When an O atom (neighbours Zn at 1.99 Å (which has 4 O), Zn at 1.99 Å (4 O), In at 2.16 Å (5 O), In at 2.17 Å (6 O)) in amorphous In-Zn-O with In:Zn = 1:1 (pristine, quenched model 6) is calculated with DFT-r2SCAN (remark: not checked against measurements; a learned potential made the glass), the initial-state chemical shift of the O 1s binding energy from its mean in the defect-free film is -0.18 eV.

When the B(Si)-B(Si) complex in sinoite (Si₂N₂O) (lowest-energy structure taken separately for each charge) is calculated with DD-r²SCAN (remark: the supercell may bias an open shell's anisotropy; not checked against measurements), the strain derivative of the defect formation energy, dE_f/dε, for biaxial tension in the (001) plane, q = -1, EF at the VBM is 266 meV/% and the formation energy change per unit tensile strain under [100] uniaxial stress, q = -1, EF at the valence band maximum is 96 meV/%.

We ran B3LYP-D4/C-PCM on the third intermediate (INT3) in the aqueous hydrolysis of the Ge-O bond of Ge(OH)₃-OGe(OH)₃, a cluster model of GeO₂ (6 further explicit waters, in pure water, associative path; at this point: adduct) and found that its Ge–O_LG distance (LG: leaving group) is 2.345 angstrom.

We ran PBE0-D3(BJ)//ωB97X-D3(BJ) on the gas-phase protolysis Pt(CH3)2(cod) + H2O2 → Pt(CH3)(OOH)(cod) + CH4 (cod: 1,5-cyclooctadiene) (remark: the same calculation in ωB97M-V missed its lab check on activation energies) and found that its enthalpy of the singlet transition state relative to the separated reactants at 298 K is 100.2 kJ mol⁻¹.

We ran LAK on r²SCAN geometries on an H atom (neighbours Ga at 1.66 Å (which has 3 O), Zn at 1.83 Å (3 O); nearest O at 2.65 and 2.75 Å) at an O vacancy holding one H (charge 0; as H on metal; the missing O was bonded to 1 In, 1 Ga and 1 Zn; nearest metals Ga at 1.7 Å, Zn at 2.2 Å, In at 2.6 Å, Zn at 3.1 Å and Zn at 3.5 Å) in low-density amorphous structure of InGaZnO₄ at 5.53 grams per cubic centimetre (remark: a learned potential made the glass; this form is never the stable one in HSE06) and found that its Ns↑ − Ns↓ in the atom's PAW sphere is 0.006 electrons.

When Ti on B's site in BN in F-43m (net spin 1 μB at charge 0 and 2 μB at charge -1) is calculated with HISS (remark: such values missed their lab check), the structural relaxation energy of the q = 0 state from the atomic positions of the q = -1 state is 0.52 eV, the Huang-Rhys parameter for charge state 0, from the relaxed geometry of charge state -1 is 4.1, the effective phonon energy ħΩ in charge state 0, along the 0/-1 configuration coordinate is 116 meV, the structural relaxation energy of the q = -1 state from the atomic positions of the q = 0 state is 0.52 eV, the Huang-Rhys parameter for charge state -1, from the relaxed geometry of charge state 0 is 4.1 and the effective phonon energy ħΩ in charge state -1, along the 0/-1 configuration coordinate is 116 meV.

When a C atom (in CH3; bonded to 3 H, and to 2 Rh of the surface) of the adsorbed product of the step AlMe3 → AlMe2* + Me* on adsorbate-free Rh(111) (adsorbate coverage of 1.01 per nm²) is calculated with PBEsol ΔSCF on r²SCAN+rVV10 geometries (remark: its lab check passed, but had no case like this; the product may have lower forms), the EB(C 1s) (EF = 0, calibrated to one experimental line) is 283.94 eV.

We ran r²SCAN+rVV10 on one Cl atom on free-standing graphene with a divacancy whose 4 rim atoms each carry one H (remark: r2SCAN+rVV10 missed the one such barrier measured; the atom probably desorbs more easily than it passes) and found that its activation energy for crossing the sheet from the site where it lands is 3.90 eV.

We ran HSE06 on r²SCAN+rVV10 geometries on polar orthorhombic (Pca21) Hf₀.₂₅Zr₀.₇₅O₂ with Ti on 3.12% of the cation sites (zero stress, single Zr₂₄Hf₇TiO₆₄ SQS, lowest-energy unconstrained switching path found, 32 f.u. reversed) (remark: not checked against measurements; its saddle is one of uniform reversal) and found that its polarization reversal barrier is 41.1 meV per formula unit.

We ran DD-r²SCAN on the Cu(Zn)-V(Zn) complex in ZnO (zinc oxide) (total spin moment of 2 μB in the -1 charge state and 1 μB in the -2 charge state, with a metastable structure in the -1 charge state) and found that its (-/2-) double acceptor level above the valence band is 1.51 eV and its (-/2-) double acceptor level below the conduction band is 1.84 eV.

When the surface reaction N₂H₄(ads) → 2 NH₂(ads) on Ru(10-15) with 1.8 preadsorbed Cp ligands per nm² (surface cell area 1.69 nm²) is calculated with optB88-vdW//rev-vdW-DF2 (remark: the same calculation in rev-vdW-DF2 missed its lab check on clean surfaces' barriers), the activation energy from the adsorbed reactant is 0.19 eV and the ETS − E(separately adsorbed products) is 2.63 eV.

When missing O atom with N added, near the boundary of amorphous Al₂O₃ on amorphous InGa₃Zn₂O₈ (z = 0.4 Å into amorphous Al₂O₃, with z = 0 at interface 2) is calculated with HISS (remark: one site in one model; includes a wider rearrangement of the stack; a lower structure may be missing; the defect moves or rebonds away from this site; an unsure charge correction; not checked against measurements), the energy required to remove the N atom to a free atom, with the Fermi level at the VBM of amorphous InGa₃Zn₂O₈ is 9.71 eV.